{"compound": "gaseous Ti(NH2)4", "system": "name: tetraamidotitanium", "method": "ωB97M-V without VV10//ωB97X-D3(BJ)", "electric dipole moment [D]": 0.00}
{"compound": "interstitial O in amorphous Ga-Zn oxide (Ga:Zn = 5:1)", "system": "at a site where it rests at charge 0 as a peroxide ion, with O bonded to Ga at 1.94 Å, Ga at 2.27 Å, and O bonded to Ga at 1.92 Å, Zn at 2.25 Å, Ga at 2.32 Å", "method": "HSE06 (relaxed in HSE06)", "remark": "a learned potential made the glass; not checked against measurements, and a related check on crystals missed; the RPA puts such levels lower in energy; one site in one model", "(0/2-) transition level below the conduction band [eV]": 1.88}
{"compound": "bare monoclinic ZrO2(-111)", "system": "O atom (bonded to Mo) of intact adsorbed MoO2Cl2, coverage 0.75 per nm²", "method": "r²SCAN on r²SCAN+rVV10 geometries", "remark": "at best metastable, as a reacted form is lower", "ground-state QTAIM charge of O [e]": -0.74, "Bader charge on core-ionised O, counting the hole's positive charge [e]": -0.49, "ΔN_Bader of the adsorbate (core-hole state minus ground state, overestimates charge transfer)": 0.40}
{"compound": "interstitial C at the coincidence interface of B20 CoSi(001) with Ru(0001)", "system": "solute coverage 1 atom per 0.96 nm², 5:15 coincidence cell, 11.6° rotation, Ru strained 2.5% and -1.4%", "method": "RPBE", "remark": "the same calculation in r2SCAN missed its lab check; an idealized interface, with no sites tried inside the Ru; the interface was relaxed in a higher electronic state; the host has moments that may be an artifact; the conductor would break within itself first", "change in ideal work of separation per segregant atom, Rice-Wang thermodynamic model, segregant on the Ru fracture surface (negative if embrittling) [eV]": -1.08}
{"compound": "WO3 adsorbate on W(110)", "method": "optB88-vdW//rev-vdW-DF2", "remark": "the same calculation in rev-vdW-DF2 missed its lab check", "E_ads (negative if bound) [eV]": -6.02, "reaction energy of formation from solid tungsten, gaseous H2O and gaseous H2 [eV]": -3.27}
{"compound": "ZrCo3B2", "space_group": "R-3m, rhombohedral", "system": "r2SCAN-optimized geometry", "method": "HSE06", "resistivity–mean free path product for transport along a, constant-λ approximation [×10⁻¹⁶ Ω m²]": 32.6, "resistivity–mean free path product for transport along c, constant-λ approximation [×10⁻¹⁶ Ω m²]": 9.06, "ratio λ/⟨σ⟩ of mean free path to direction-averaged conductivity (constant λ) [×10⁻¹⁶ Ω m²]": 17.5}
{"compound": "gas-phase reaction YCl3(PH3) → YCl3 + PH3", "method": "CCSD(T)//PBE0-D3(BJ)", "remark": "not checked against measurements", "bond dissociation enthalpy, ΔH_298 [kJ/mol]": 83.1}
{"compound": "amorphous Al2O3 with 7.2 OH per nm²", "system": "reaction Mo(cht)(CO)3 → Mo(cht)(CO)2* + CO (Mo(cht)(CO)3 = tricarbonyl(cycloheptatriene)molybdenum), 1.11 nm² cell", "method": "r²SCAN+rVV10", "remark": "one patch of a glass that a learned potential made; the slab has a lower form", "dTS(Mo–O) of the bond formed in the reaction [Å]": 2.36, "dTS(Mo–C) of the bond cleaved in the reaction [Å]": 2.70, "minimum possible magnitude of the transition state's imaginary frequency [cm^-1]": 116, "ZPE contribution to the energy of the transition state measured from the separated reactants [eV]": 0.01}
{"compound": "the reaction Mo((CH3)3CN)2(N(CH3)2)2* → Mo((CH3)3CN)2(N(CH3)2)* + N(CH3)2* on Mo(110) precovered with 3.4 N(CH3)2 per nm²", "system": "1.75 nm² cell", "method": "optB88-vdW//rev-vdW-DF2", "remark": "the same calculation in rev-vdW-DF2 missed its lab check on clean surfaces' barriers", "forward barrier Ea,fwd, referenced to the adsorbed reactant [eV]": 1.13, "ETS relative to the gas-phase reactant [eV]": 0.22}
{"compound": "InMe3 adsorbed on bare bixbyite Y2O3(111)", "system": "coverage 0.52 per nm², intact", "method": "r²SCAN+rVV10", "length of the shortest adsorbate-to-surface C-Y bond [Å]": 2.80, "length of the shortest adsorbate-to-surface In-O bond [Å]": 2.17, "largest change in d(In–C) from the free to the adsorbed molecule [Å]": 0.082, "largest change in d(C–H) from the free to the adsorbed molecule [Å]": 0.012}
{"compound": "loss of one F atom from adsorbed Al(CH3)F to the Al/Ni-terminated NiAl(110) surface, leaving Al(CH3)* and F*", "method": "harmonic transition-state theory on optB88-vdW//rev-vdW-DF2", "remark": "the same calculation in rev-vdW-DF2 missed its lab check on barriers", "200 °C forward rate constant, log10(k/s⁻¹)": 5.6, "300 °C forward rate constant, log10(k/s⁻¹)": 7.1, "400 °C forward rate constant, log10(k/s⁻¹)": 8.0, "log10 of the reverse rate coefficient in s⁻¹ per surface site at 300 °C, for unit coverages of the reacting species": 13.1}
{"compound": "zinc-blende SiGe", "system": "hydrogen–vacancy complex (H_i–Vac_Si), an ordered alloy, charge 0, spin 1/2, about Cs symmetry, nucleus: Ge with 4 Si at 2.40 to 2.41 Å, 3.96 Å from the atom with the most spin, mean of 2 alike", "method": "HSE06", "remark": "the isotropic part lacks core polarization", "principal HFCC A(⁷³Ge), smallest in magnitude [MHz]": -8.85, "⁷³Ge A-tensor principal component (second largest in magnitude) [MHz]": -9.23, "principal ⁷³Ge HFCC of greatest magnitude [MHz]": -15.9}
{"compound": "interstitial O2 in a-InGaZnO4 (cooling rate 3 K/ps)", "system": "located by a void, where at net charge 0 it sits as triplet molecular O2, one end forming a 2.43 Å Zn–O bond and the other O free of metal bonds", "method": "DD-PBE0", "remark": "a learned potential made the glass; not checked against measurements, and a related check on crystals missed; one site in one model; includes a lasting rearrangement of the glass", "(0/2-) transition level below the conduction band [eV]": 1.06, "(0/1-) acceptor level below the conduction band [eV]": 1.15}
{"compound": "splitting of surface-bound TiBr into adsorbed titanium and bromine atoms on Al-terminated Al3Ti(110)", "method": "harmonic transition-state theory on rev-vdW-DF2", "remark": "this method missed its lab check on barriers; the program warned about an electronic state; the saddle has no imaginary mode on a rigid slab", "200 °C forward rate constant, log10(k/s⁻¹)": -0.3, "300 °C forward rate constant, log10(k/s⁻¹)": 2.0, "400 °C forward rate constant, log10(k/s⁻¹)": 3.5}
{"compound": "V_O with NH added, near the amorphous HfO2/amorphous In2O3 interface", "system": "0.6 Å from interface 1 on the amorphous In2O3 side", "method": "r²SCAN", "remark": "one site in one model; a lower structure may be missing; not checked against measurements", "binding energy relative to an isolated NH radical (positive if bound) with the Fermi level at the conduction band minimum of amorphous In2O3 [eV]": 3.25}
{"compound": "gas-phase reaction WCl2(OH)4 → WCl2(OH)3 + OH", "method": "a collision-limit estimate on PBE0-D3(BJ)", "remark": "not checked against measurements", "upper bound on log10(k∞/s⁻¹) at 200 °C": -14.6, "upper bound on log10(k∞/s⁻¹) at 300 °C": -8.8, "upper bound on log10(k∞/s⁻¹) at 400 °C": -4.8}
{"compound": "isolated system of one neutral carbon atom and one neutral germanium atom", "system": "ΔE = E_pair − ΣE_atom, lowest electronic state identified", "method": "scalar-relativistic MP2", "remark": "not checked against measurements", "E_int at R = 1.5 Å [eV]": -1.999}
{"compound": "IrAl", "space_group": "Pm-3m", "system": "F on Al's site", "method": "RPBE + defect scattering theory", "remark": "not checked against measurements; may not be converged with the cell's size; spin-orbit coupling would change it", "specific residual resistivity (dilute limit) [μΩ cm per at.%]": 10.8}
{"compound": "amorphous InGaZnO_x (In/Ga/Zn molar ratio 2/1/1)", "system": "Ga atom (bonded to 5 O at 1.87 to 2.02 Å), quenched structure 3, no defects", "method": "r²SCAN with semicore states", "remark": "such values missed their lab check; a learned potential made the glass; the sign means little, as η is near 1", "⁷¹Ga quadrupole coupling C_Q (eQV_zz/h) [MHz]": 18.5}
{"compound": "H-passivated InN(0001) (2×2) surface with N adatoms", "system": "reaction GaCl(g) → GaCl* (adsorption of a growth species), A = 1.30 nm² per surface cell", "method": "r²SCAN+rVV10", "remark": "not checked against measurements; a bond of the slab itself opens", "adsorption energy E_ads (negative if bound) [eV]": -1.88}
{"compound": "TiB2", "space_group": "P6/mmm", "system": "Co migration by the vacancy mechanism, on Ti's site, paired with a vacancy of Ti", "method": "r²SCAN", "remark": "this method missed its lab check; may not be converged with the cell's size", "activation energy of diffusion at a fixed vacancy concentration [eV]": 4.91}
{"compound": "additional F atom in a-TiSi", "system": "ground-state site, average across supercells", "method": "r²SCAN", "remark": "a most stable site has a host atom moved to another place, and a lower one may have been missed; a learned potential made the glass", "distance from F to the nearest host atom [Å]": 2.03, "coordination number of F": 4}
{"compound": "rock salt Ga0.75Sc0.25N with Lu on 16.7% of the cation sites", "system": "stress-free, one quasi-random Ga28Sc12Lu8N48 cell", "method": "LDA", "remark": "the same calculation in r2SCAN+rVV10 missed its lab check", "total energy relative to the wurtzite structure [meV per formula unit]": 233.1}
{"compound": "the (11-25) twin boundary in WC-type TaN", "method": "RPBE", "remark": "not checked against measurements", "grain boundary energy [J/m2]": 2.577}